First-principles data

crystal & symmetry & functional & calculated electronic band gap [eV] \\
\hline
TlGaF$_{4}$ & I-4m2, #119 & GW (G0W0 from PBE) & 7.46 \\